First-principles data

Interstitial H in Mg2VN3 (space group Cmc21) was studied in DD-RSH-CAM, where its (1+/0) charge transition level above the VBM equals 2.05 eV and its (1+/0) charge transition level below the CBM equals 1.69 eV.